| formula | symmetry | theory | bulk modulus [GPa] |
|---|---|---|---|
| Co8Ir8Sc6Si7 | Fm-3m | r2SCAN meta-GGA | 191 |